r²SCAN+rVV10 run on α-Bi2Se3, Re_Bi center, 1 in 14 finished: substitutional energy = 2.30 eV